DFT results

At the r²SCAN level, Sc<sub>3</sub>In<sub>3</sub>ZrSe<sub>8</sub> in #166 (remark: doubtful: the gap is so narrow that the bands may be crossed or inverted) shows a calculated band gap of 0.14 eV.

According to HSE, NaHI<sub>2</sub> in #140 has a calculated band gap of 4.02 eV.

At the HSE level, ZnHgTe2 in P3m1 shows a calculated band gap of 0.69 eV.

According to HSE, tripotassium vanadate (K<sub>3</sub>VO<sub>4</sub>) in #44 has a calculated band gap of 4.53 eV.

According to HISS, Li<sub>3</sub>H<sub>2</sub>At in #139 has a calculated band gap of 4.25 eV.

At the r²SCAN level, FrKI<sub>2</sub> in #166 shows a calculated band gap of 4.17 eV.

According to HSE, K<sub>3</sub>In<sub>2</sub>Cl<sub>5</sub> in #139 has a calculated band gap of 2.65 eV.

At the GAM level, ordered AlP<sub>0.5</sub>Sb<sub>0.5</sub> in #156 (1 GPa) shows a calculated band gap of 0.38 eV.

At the r2SCANh level, ordered Sc<sub>0.5</sub>In<sub>0.5</sub>N in #160 ([0001] axis strained uniaxially by -0.75%) shows a calculated band gap of 2.23 eV.

At the r2SCAN+D3(BJ) level, MgCu<sub>2</sub>GeTe<sub>4</sub> in #121 (biaxially strained by +3% in the (001) plane) shows a calculated band gap of 0.27 eV.

According to GGA-PBEsol, CaRhSi<sub>3</sub> in #107 (using the CaRhGe<sub>3</sub> cell parameters) has a calculated band gap of 0.00 eV.

At the LMBJ level, CaZn<sub>2</sub>Ga<sub>2</sub>N<sub>4</sub> in #8 shows a calculated band gap of 2.09 eV.

According to DD-PBE0, LiZrIrPb in #216 (using the LiZrIrSn cell parameters) has a calculated band gap of 1.83 eV.

According to HSE, AuCu<sub>4</sub>Sn in #216 has a calculated band gap of 0.00 eV.

According to HSEsol, ordered LiCaBr<sub>0.5</sub>Cl<sub>2.5</sub> in #1 has a calculated band gap of 6.58 eV.

According to HISS, Pb<sub>3</sub>SnSe<sub>4</sub> in #12 has a calculated band gap of 0.54 eV.